First-principles data

Crystal	Case	Method	Remark	Result
interstitial H atom close to the interface of amorphous HfO₂ with single-layer MoS₂	4.3 Å from interface 1 in a-HfO₂, coordinated by 1 Hf and 1 O in the +1 charge state and by 2 Hf in the -1 charge state	r²SCAN+rVV10	one site in one model; one charge is only metastable; the same calculation in HSE06 missed its lab check	Fermi level at the +1/0 charge-state crossover, relative to the monolayer MoS₂ VBM 4.16 eV
an O dangling bond (backed by two Al) near the interface of amorphous Al2O3 on monolayer MoS2	1.7 Å into the amorphous Al2O3 from interface 1	TASK	one site in one model; one charge is only metastable; the glass itself may hold the carrier; the same calculation in HSE06 missed its lab check	Fermi level at the 0/-1 charge-state crossover, relative to the monolayer MoS₂ VBM -0.03 eV